DFT results

- IrCuAl4 in I422, neutral vacancy on the copper sublattice (V_Cu), 24-atom supercell, referenced to the pure elements: PBEsol defect formation enthalpy ΔHf 1.12 eV